Calculated properties

Calculations on the (100) face of tetragonal RhNi in I41/amd (7.2 Å film) with DFT (PBEsol) yield a work function of 5.17 eV. With PET-OMAD-S (machine-learned potential), we obtain for the (110) face of orthorhombic BaCa3Ge2 in Pmc21 (8.6 Å film) a surface energy of 0.59 J/m2. Calculations on a Zn-on-Si substitution (ZnSi) in hexagonal barium disilicide in P6/mmm (1 in 24) with r2SCAN meta-GGA yield a density of states within about 0.4 eV of the Fermi level of 0.446 states/eV per atom. Calculations on a Ta-on-Sc substitution (TaSc) (next to 2 Hf, 9 Sc and 1 Zr) in triclinic Sc8Hf2Zr in P-1 (1 in 24) with HSE06 hybrid DFT yield a substitution energy of 0.35 eV.